DFT results

Calculations on La8CoRhAu2 (P2/m) with r²SCAN yield an electrons per atom (filled shells, La 5d) of 2.2, a band centre from the Fermi level (filled shells, La 5d) of -1.43 eV, an electrons per atom (filled shells, La 4f) of 0.2, a band centre from the Fermi level (filled shells, La 4f) of -1.58 eV, an electrons per atom (filled shells, Co 3d) of 7.9 and a band centre from the Fermi level (filled shells, Co 3d) of -1.81 eV.
Calculations on PdBaRbF6 (Imma) with r²SCAN yield an electrons per atom (filled shells, F 2p) of 5.7 and a band centre from the valence band top (filled shells, F 2p) of -3.36 eV.
With r²SCAN, we obtain for NASICON-type NaSn2P3O12 (R-3c) an electrons per atom (filled shells, O 2p) of 5.1 and a band centre from the valence band top (filled shells, O 2p) of -2.87 eV.
Calculations on Zn3Pd4Hf (Pmma) with r²SCAN yield an electrons per atom (filled shells, Hf 5d) of 3.1, a band centre from the Fermi level (filled shells, Hf 5d) of -3.22 eV, an electrons per atom (filled shells, Pd 4d) of 9.4, a band centre from the Fermi level (filled shells, Pd 4d) of -3.62 eV, an electrons per atom (filled shells, Zn 3d) of 10 and a band centre from the Fermi level (filled shells, Zn 3d) of -7.51 eV.
With r²SCAN, we obtain for AgAu4Zn2Al (R-3m) an electrons per atom (filled shells, Ag 4d) of 9.9, a band centre from the Fermi level (filled shells, Ag 4d) of -4.90 eV, an electrons per atom (filled shells, Au 5d) of 9.7, a band centre from the Fermi level (filled shells, Au 5d) of -5.21 eV, an electrons per atom (filled shells, Zn 3d) of 10 and a band centre from the Fermi level (filled shells, Zn 3d) of -7.89 eV.
Calculations on InRuEr2 (P4/mmm) with r²SCAN yield an electrons per atom (filled shells, Er 5d) of 2.1, a band centre from the Fermi level (filled shells, Er 5d) of -2.04 eV, an electrons per atom (filled shells, Ru 4d) of 7.4, a band centre from the Fermi level (filled shells, Ru 4d) of -1.89 eV, an electrons per atom (filled shells, In 5s) of 1.1 and a band centre from the Fermi level (filled shells, In 5s) of -5.69 eV.
With r2SCAN+rVV10, we obtain for Zr2Br3Cl (Pmn21) an electrons per atom (filled shells, Zr 4d) of 3.0, a band centre from the valence band top (filled shells, Zr 4d) of -2.46 eV, an electrons per atom (filled shells, Br 4p) of 5.2, a band centre from the valence band top (filled shells, Br 4p) of -4.82 eV, an electrons per atom (filled shells, Cl 3p) of 5.4 and a band centre from the valence band top (filled shells, Cl 3p) of -5.45 eV.
Calculations on La3Ge2Si4 (C2/m) with r²SCAN yield an electrons per atom (filled shells, La 5d) of 2.2, a band centre from the Fermi level (filled shells, La 5d) of -2.55 eV, an electrons per atom (filled shells, La 4f) of 0.2, a band centre from the Fermi level (filled shells, La 4f) of -1.35 eV, an electrons per atom (filled shells, Ge 4s) of 1.3 and a band centre from the Fermi level (filled shells, Ge 4s) of -9.01 eV.
With r2SCAN+U, we obtain for PuFePbO6 (P-31c) an electrons per atom (filled shells, Pb 6s) of 1.8, a band centre from the valence band top (filled shells, Pb 6s) of -5.34 eV, an electrons per atom (filled shells, Pb 6p) of 0.7, a band centre from the valence band top (filled shells, Pb 6p) of -3.58 eV, an electrons per atom (filled shells, Fe 3d) of 5.6 and a band centre from the valence band top (filled shells, Fe 3d) of -5.95 eV.
Calculations on V4CrNiO12 (P1) with r2SCAN+U yield an electrons per atom (filled shells, O 2p) of 4.8 and a band centre from the valence band top (filled shells, O 2p) of -4.76 eV.
With r²SCAN, we obtain for CoFeMg2Ge2 (Ibam) an electrons per atom (filled shells, Fe 3d) of 6.8, a band centre from the Fermi level (filled shells, Fe 3d) of -2.67 eV, an electrons per atom (filled shells, Co 3d) of 7.9, a band centre from the Fermi level (filled shells, Co 3d) of -2.24 eV, an electrons per atom (filled shells, Ge 4s) of 1.6 and a band centre from the Fermi level (filled shells, Ge 4s) of -9.14 eV.
With r²SCAN, we obtain for Rb2Sn(IO3)6 (R-3) an electrons per atom (filled shells, I 5p) of 2.2, a band centre from the valence band top (filled shells, I 5p) of -4.87 eV, an electrons per atom (filled shells, O 2p) of 5.0 and a band centre from the valence band top (filled shells, O 2p) of -2.14 eV.
With r2SCAN+U, we obtain for NpRb2Cs3F9 (P-3m1) an electrons per atom (filled shells, Cs 5p) of 5.9, a band centre from the valence band top (filled shells, Cs 5p) of -6.77 eV, an electrons per atom (filled shells, Rb 4p) of 6.0, a band centre from the valence band top (filled shells, Rb 4p) of -8.29 eV, an electrons per atom (filled shells, Np 6d) of 1.2 and a band centre from the valence band top (filled shells, Np 6d) of -4.32 eV.
Calculations on Ag2TaV2Se6 (C2/m) with r²SCAN yield an electrons per atom (filled shells, Ag 4d) of 9.8, a band centre from the valence band top (filled shells, Ag 4d) of -3.97 eV, an electrons per atom (filled shells, Ta 5d) of 3.6, an electrons per atom (filled shells, V 3d) of 3.7, a band centre from the valence band top (filled shells, V 3d) of -1.52 eV and an electrons per atom (filled shells, Se 4p) of 4.7.
With r²SCAN, we obtain for Rh6Mg2C (Fm-3m) an electrons per atom (filled shells, Rh 4d) of 8.3, a band centre from the Fermi level (filled shells, Rh 4d) of -2.58 eV, an electrons per atom (filled shells, C 2p) of 3.1 and a band centre from the Fermi level (filled shells, C 2p) of -5.93 eV.
Calculations on InAu2Ba8N (Cmmm) with r²SCAN yield an electrons per atom (filled shells, In 5p) of 3.2, a band centre from the Fermi level (filled shells, In 5p) of -0.82 eV, an electrons per atom (filled shells, N 2p) of 4.8 and a band centre from the Fermi level (filled shells, N 2p) of -1.99 eV.
Calculations on Pd5Mn2V (Pbam) with r²SCAN yield an electrons per atom (filled shells, V 3d) of 3.7, a band centre from the Fermi level (filled shells, V 3d) of -1.72 eV, an electrons per atom (filled shells, Mn 3d) of 5.5, a band centre from the Fermi level (filled shells, Mn 3d) of -3.04 eV, an electrons per atom (filled shells, Pd 4d) of 9.4 and a band centre from the Fermi level (filled shells, Pd 4d) of -3.12 eV.
With r²SCAN, we obtain for Ru4Fe2La3 (P-1) an electrons per atom (filled shells, La 5d) of 2.4, a band centre from the Fermi level (filled shells, La 5d) of -2.30 eV, an electrons per atom (filled shells, La 4f) of 0.2, a band centre from the Fermi level (filled shells, La 4f) of -1.49 eV, an electrons per atom (filled shells, Fe 3d) of 6.5 and a band centre from the Fermi level (filled shells, Fe 3d) of -2.96 eV.
Calculations on MgLaB12 (P4/mmm) with r²SCAN yield an electrons per atom (filled shells, La 5d) of 1.7, a band centre from the Fermi level (filled shells, La 5d) of -4.71 eV, an electrons per atom (filled shells, La 4f) of 0.2, a band centre from the Fermi level (filled shells, La 4f) of -3.22 eV, an electrons per atom (filled shells, B 2p) of 2.5 and a band centre from the Fermi level (filled shells, B 2p) of -5.75 eV.
Calculations on PuSc2K3S6 (C2/m) with r²SCAN yield an electrons per atom (filled shells, S 3p) of 4.9 and a band centre from the valence band top (filled shells, S 3p) of -2.85 eV.
With r²SCAN, we obtain for AgAu6Zn5 (Cmmm) an electrons per atom (filled shells, Ag 4d) of 9.9, a band centre from the Fermi level (filled shells, Ag 4d) of -4.89 eV, an electrons per atom (filled shells, Au 5d) of 9.8, a band centre from the Fermi level (filled shells, Au 5d) of -4.97 eV, an electrons per atom (filled shells, Zn 3d) of 10 and a band centre from the Fermi level (filled shells, Zn 3d) of -7.83 eV.
Calculations on Fe4SrNaAs4 (Cmmm) with r²SCAN yield an electrons per atom (filled shells, Fe 3d) of 6.7, a band centre from the Fermi level (filled shells, Fe 3d) of -3.32 eV, an electrons per atom (filled shells, As 4s) of 1.7, a band centre from the Fermi level (filled shells, As 4s) of -11.56 eV, an electrons per atom (filled shells, As 4p) of 4.2 and a band centre from the Fermi level (filled shells, As 4p) of -3.51 eV.
Calculations on La4PtAsTe2 (P2/m) with r2SCAN+rVV10 yield an electrons per atom (filled shells, La 5d) of 2.1, an electrons per atom (filled shells, La 4f) of 0.2, a band centre from the Fermi level (filled shells, La 4f) of -2.40 eV, an electrons per atom (filled shells, Pt 5d) of 8.9, a band centre from the Fermi level (filled shells, Pt 5d) of -3.54 eV and an electrons per atom (filled shells, As 4s) of 1.5.
Calculations on Cr3Co5 (Cmmm) with r²SCAN yield an electrons per atom (filled shells, Cr 3d) of 5.1, a band centre from the Fermi level (filled shells, Cr 3d) of -2.33 eV, an electrons per atom (filled shells, Co 3d) of 7.8 and a band centre from the Fermi level (filled shells, Co 3d) of -2.72 eV.